LaBSe3 (P21/c) by r2SCAN+rVV10 -> formation energy -1.27 eV/atom